According to rev-vdW-DF2, the reaction Si2H6* → 2 SiH3* on Mo(110) precovered with 6.2 I per nm² (1.12 nm² cell) (remark: not checked against measurements; it may split as it lands; an adsorbed state may be short-lived) has a reaction energy (each species adsorbed separately) of -1.44 eV.
At the r2SCAN+rVV10//rev-vdW-DF2 level, the reaction Al(dmap)(CH3)* → Al(dmap)* + CH3* on Al/Ni-terminated NiAl(110) precovered with 3.2 Al(CH3) per nm² (0.94 nm² cell, dmap: 1-dimethylamino-2-propoxide) (remark: this method puts whole depositions too far uphill) shows a reaction energy (each species adsorbed separately) of 0.52 eV.
According to optB88-vdW//rev-vdW-DF2, the elementary step CH2CN* → CHCN* + H* at the Al/Ru-terminated (110) surface of RuAl (remark: not checked against measurements) has a reaction energy (each species adsorbed separately) of 0.31 eV.
At the rev-vdW-DF2 on r2SCAN+rVV10 geometries level, the reaction Ti-O + HBr → Ti-Br + H-O of one molecule with one Ti-O bond in amorphous TiO2 (lowest found in a search over such bonds) (remark: the same calculation in r2SCAN+rVV10 missed its lab check on reaction energies; a learned potential made the glass; the search is unsure in glasses with a metal; the attacked bond doesn't fully break) shows a reaction energy (from the free gas and the empty glass, negative if favourable) of -0.30 eV.
According to ωB97M-V//r2SCAN+rVV10, the reaction O-H* + SiMe3(NHSiMe3) → O-SiMe3* + SiMe3(NH2) (first ligand exchange) on hydroxylated monoclinic HfO2(-111), with 2.3 terminal OH and 2.3 bridging OH per nm² (1.31 nm² cell) (remark: not checked against measurements; other bonds change too) has a reaction energy (from the separated reactants to the separated products) of -0.99 eV, a reaction energy (from the separated reactants to the adsorbed products, before desorption) of -2.37 eV and a desorption energy of the gaseous product of 1.38 eV.
At the optB88-vdW//rev-vdW-DF2 level, the reaction of adsorbed Hf(NH)Br to give adsorbed Hf(HBr)N on a slab of HfN(100) terminated by Hf/N (remark: this method puts whole depositions too far uphill) shows a reaction energy (each species adsorbed separately) of 3.35 eV.
According to r2SCAN+rVV10//rev-vdW-DF2, SiBr4* → SiBr3* + Br* on the Mo/Si-terminated (110) surface of tetragonal MoSi2 (remark: not checked against measurements) has a reaction energy (each species adsorbed separately) of -0.62 eV.
According to rev-vdW-DF2//r2SCAN+rVV10, the reaction SiH2Cl2 → SiH2Cl* + Cl* (dissociative adsorption) on bare TiN(100) (1.16 nm² cell) (remark: not checked against measurements; its electronic state is in doubt) has a reaction energy (from the separated reactants to the product) of -1.37 eV and a reaction energy (from the separated reactants to the product, at the best site found) of -1.61 eV.
According to rev-vdW-DF2, HCOOH* dissociation to COOH* and H* on the Ir(211) surface at a Cp precoverage of 1.6 nm⁻² (surface cell area 1.82 nm²) (remark: not checked against measurements) has a reaction energy (each species adsorbed separately) of -1.12 eV.
At the r2SCAN on r2SCAN+rVV10 geometries level, the reaction Ge-O + CH3OH → Ge-OCH3 + H-O of one molecule with one Ge-O bond in amorphous GeO2 network (site-averaged over 3 representative bonds) (remark: the same calculation in r2SCAN+rVV10 missed its lab check on reaction energies; a learned potential made the glass; at some sites the attacked bond doesn't fully break) shows a reaction energy (from the free gas and the empty glass, negative if favourable) of 0.65 eV.
At the r2SCAN+rVV10//rev-vdW-DF2 level, dissociation of adsorbed CCHCHCHC into CCHCHCC* and H* on Si-terminated Mo5Si3(110) (remark: not checked against measurements) shows a reaction energy (each species adsorbed separately) of 0.65 eV.
According to optB88-vdW//rev-vdW-DF2, CCC(ads) → C2(ads) + C(ads) on mixed-terminated (Co/Si) CoSi2(110) (remark: not checked against measurements) has a reaction energy (each species adsorbed separately) of 0.49 eV.
According to HSE06-D3(BJ)//r2SCAN+rVV10, the ligand transfer F* + Si(CH3)4 → CH3* + SiF(CH3)3, which hands CH3 to the added Ga atom (originally bonded to 6 F) on GaF3(01-12) with one added GaF3 unit (2.01 nm² cell) (remark: not checked against measurements; a surface atom is also pulled from its site; the product has a lower form) has a reaction energy (from the separated reactants to the separated products) of -0.89 eV and a desorption energy of the gaseous product of 1.28 eV.
At the optB88-vdW//rev-vdW-DF2 level, the reaction Al(dmap)I* → Al(dmap)* + I* on Al-terminated Ni2Al3(10-11) (dmap: 1-dimethylamino-2-propoxide) (remark: this method puts whole depositions too far uphill) shows a reaction energy (each species adsorbed separately) of -0.03 eV.
At the rev-vdW-DF2 on r2SCAN+rVV10 geometries level, the reaction Zn-O + HCl → Zn-Cl + H-O of one molecule with one Zn-O bond in amorphous InGaZnO4 network (local environment of one typical 1.98 Å bond: 4 O around the attacked Zn, 3 Zn and 1 In around the departing O, with angles of 86°, 109° and 114° to the bond at the latter) (remark: the same calculation in r2SCAN+rVV10 missed its lab check on reaction energies; a learned potential made the glass; other bonds change too; the search is unsure in glasses with a metal; the molecule falls apart with no barrier; the attacked bond doesn't fully break; includes a lasting rearrangement of the glass) shows a reaction energy (from the free gas and the empty glass, negative if favourable) of 1.03 eV.
According to r2SCAN+rVV10, the reaction SiHCl2* → SiHCl* + Cl* (decomposition of an adsorbed fragment; the group's Cl moves to a surface Ge atom that is bonded to its site, and its Si atom bonds to a surface Ge atom that is bonded to its site) at neighbouring atoms of two dimers in one row (Ge-SiHCl2 and Ge-H) on clean Ge(001)-(2×1) apart from the reaction site (2.56 nm² surface cell) (remark: not checked against measurements; the reference surface relaxed to a lower form) has a reaction energy (to the product, at the best site found) of 0.11 eV.
According to RPBE//rev-vdW-DF2, the reaction Si3H8* + F* → SiH3SiH2SiH2* + HF* on the Si/Ti-terminated Ti5Si3(0001) surface (remark: not checked against measurements; the program warned about an electronic state; an adsorbate has partly split) has a reaction energy (each species adsorbed separately) of 1.53 eV.
At the optB88-vdW//rev-vdW-DF2 level, the elementary step CH2C(C)CH2* → CH2C(C)CH* + H* on the Al/Cu-terminated η2-CuAl(001) surface, with cell axes ordered b < c < a (remark: not checked against measurements) shows a reaction energy (each species adsorbed separately) of 1.08 eV.
According to rev-vdW-DF2, Al(CH3)3* + WO2Cl2* → Al(CH3)3Cl* + WO2Cl* on W(110) (remark: this method puts whole depositions too far uphill; a pose with a barely broken bond is lower; a bond is so stretched that an adsorbate may be little more than its pieces) has a reaction energy (each species adsorbed separately) of -0.74 eV.
According to rev-vdW-DF2, the elementary step MoCl3* → MoCl2* + Cl* on the Si-terminated (110) surface of Mo3Si at a preadsorbed Si coverage of 17.7 nm⁻² (surface cell area 1.35 nm²) (remark: this method puts whole depositions too far uphill; the surface itself rearranges; an adsorbed state may be short-lived; the search may have missed a lower arrangement of the layer) has a reaction energy (each species adsorbed separately) of -0.70 eV.
At the HSE06-D3(BJ)//r2SCAN+rVV10 level, the ligand transfer F* + AlCl(CH3)2 → Cl* + AlF(CH3)2, which hands Cl to a top La atom (originally bonded to 9 F; already with 1 Cl in place of as many F) on LaF3(0001) (1.33 nm² cell) (remark: not checked against measurements; other bonds change too; the ligand ends on another atom) shows a reaction energy (from the most strongly bound state found to the separated products) of 1.97 eV.
At the RPBE//r2SCAN+rVV10 level, the reaction AlMe* → Al* + Me* (further dissociation; following AlMe3 → AlMe2* + Me* and then AlMe2* → AlMe* + Me*; the grafted Al is bonded to three Co of the surface) on clean Co(0001) (0.84 nm² surface cell) (remark: not checked against measurements) shows a reaction energy of 1.26 eV.
According to RPBE//r2SCAN+rVV10, the etch step (*N)2SiF2 + HCl(g) → (*N)SiClF2 + *NH (HCl breaking the Si-N back bond; once the site has reacted with 1 HF) on β-Si3N4(10-10) with a mixed termination of 4.5 NH2 nm⁻² and 4.5 NH nm⁻² (1.32 nm² surface cell) (remark: not checked against measurements) has a reaction energy (from the separated reactants to the product) of 0.02 eV.
At the RPBE//r2SCAN+rVV10 level, the reaction H* + H* → H2(g) (recombinative desorption; both atoms leave one Si atom) with both atoms from the first of two neighbouring top atoms that aren't dimerised (SiH-H and SiH-H) on H-covered Si(001)-2×1, strained by −1.5% in its plane (2.29 nm² cell) (remark: not checked against measurements) shows a reaction energy (to the adsorbed products, before desorption) of 1.75 eV.